Task: estimate the DFT-r2SCAN result for LaCr₄Se₈ (R-3m, no. 166) (AFM, alternating (10-10) planes).
Answer: magnetization M 0.01 μ_B/atom

Q: What does DFT-PBEsol give for Sc₃CrN₄ (P2/c, no. 13)?
A: The magnetization M is 0.00 μ_B/atom.

Task: estimate the HSE12s result for GdRhP (I4₁md, no. 109).
Answer: magnetization M 2.37 μ_B/atom

Q: What does DFT-PBEsol give for TiMn₅Ge₂ (P-4m2, no. 115) (at a pressure of 12 GPa)?
A: The magnetization M is 0.16 μ_B/atom.

Task: estimate the DFT-PBEsol result for MnFe₁₄Co (Cmmm, no. 65) ([100] axis strained uniaxially by -0.5%).
Answer: magnetization M 2.05 μ_B/atom

Q: What does DFT-PBEsol give for TiVAs (P-62m, no. 189)?
A: The magnetization M is 0.34 μ_B/atom.

Q: What does DFT-r2SCAN give for TiFeN (P4/nmm) (spins parallel)?
A: The magnetization M is 0.87 μ_B/atom.

Q: What does SCAN+rVV10 give for Nb₃VS₈ (P-6m2, no. 187) (remark: doubtful: a missing or small moment may come from starting with too little spin, or none)?
A: The magnetization M is 0.08 μ_B/atom.

Q: What does rSCAN give for FePbGe (Pbcm, no. 57)?
A: The magnetization M is 0.82 μ_B/atom.

Task: estimate the DFT-HSE06 result for MoAsO₅ (C2/c, no. 15) (at a pressure of 4 GPa).
Answer: magnetization M 0.14 μ_B/atom

Q: What does DFT-r2SCAN give for KNdO₂ (R-3m, no. 166) (under biaxial strain of +1% in the (10-10) plane)?
A: The magnetization M is 0.75 μ_B/atom.

Q: What does PBEsol+SOC give for Mn₂O₃ (R-3, no. 148) (under biaxial strain of -3% in the (0001) plane)?
A: The magnetization M is 1.57 μ_B/atom.